Simulation summary

Within r²SCAN-D4//ωB97X-D3(BJ), the gas-phase oxidative addition RhCp + CH3OH → RhH(CH3O)Cp (remark: the same calculation in ωB97M-V missed its lab check on transition metals' reaction enthalpies) is found to have a reaction enthalpy at 298 K of -159.0 kJ/mol.